Simulation summary

crystal; space group; theory; Drude plasma frequency [eV]; rms electron group velocity at EF [×10⁵ m/s]; bulk resistivity × electron mean free path [×10⁻¹⁶ Ω m²]; ħω_p,min [eV]; max. plasma freq. [eV]; best-axis ρλ [×10⁻¹⁶ Ω m²]
CoSn2 (cobalt distannide); Cmce, no. 64; r2SCAN; 2.18; 3.25; 37.5; 1.22; 2.78; 24.9